Simulation summary

We ran r2SCAN on trigonal La₆Al₂GeS₁₄ (P3) and found that its max. longitudinal piezo coefficient e is 0.47 C/m2, its largest longitudinal piezoelectric charge coefficient is 13.9 pC/N, its largest shear piezoelectric modulus d is 17.5 pC/N, its magnitude of the hydrostatic piezoelectric coefficient dh is 0.0 pC/N, its maximum longitudinal piezoelectric voltage coefficient g33* is 78.0 mV m/N and its maximum thickness-mode electromechanical coupling coefficient k_t² is 1.7 %.